Calculated properties

At the MACE-MPA-0 (machine-learned potential) level, orthorhombic V₁₀SrO₁₅ (Cmce) (+3% axial strain in the [010] direction) shows an energy relative to the unstrained cell of 4.702 meV/atom and a uniaxial stress, positive in tension of 4.466 GPa.